First-principles data

Nb2Mg2Se7 (#12) was studied in PBEsol, where its bulk modulus equals 32 GPa.
Ti3Pt4 (I4/mmm) (+1.6% uniaxial strain along [100], other dimensions held) was studied in PBEsol, where its lowest optical phonon at the zone centre (negative if imaginary) equals 62.45 cm⁻¹.
Pb6SSe5 (#12) was studied in PBEsol, where its lattice constant a equals 7.434 Å, its lattice constant b equals 12.88 Å, its lattice constant c equals 7.436 Å, its density equals 8.263 g/cm³, its mean distance to the nearest neighbour equals 3.003 Å and its β of the conventional cell equals 109.5 °.
Within optPBE-vdW, Be2Cs2Br5Cl (#8) is found to have a mean electron effective mass of 0.35 m_e.